Computed values

| Crystal | System | Method | Remark | Result |
|---|---|---|---|---|
| N solute at the Cu(111)∥BLG coincidence-lattice interface | 1 solute atom/0.66 nm², supercell matching 12:13 surface cells, rotation θ = 16.1°, ε(graphene) = -1.5%, -1.5% | r²SCAN+rVV10 | the same calculation in r2SCAN missed its lab check; an idealized interface, with no sites tried inside the graphene | Rice-Wang ΔW_sep per solute, solute retained on the cleaved Cu surface (< 0 embrittling) -0.15 eV; Δ(2γ_int), solute on the Cu fracture surface -0.04 J/m^2 |
| Cd at the (10-11)[1-210] symmetric tilt grain boundary of hcp Ti | one segregated atom for every 0.78 nm² of boundary | DFT (r2SCAN) | only its sign was checked against measurements; the host has moments that may be an artifact | Rice-Wang ΔW_sep per solute, most favorable free-surface site on either side of the fracture (< 0 embrittling) -0.82 eV; Δ(2γ_int), solute at its most stable site on either fracture surface -0.17 J/m^2 |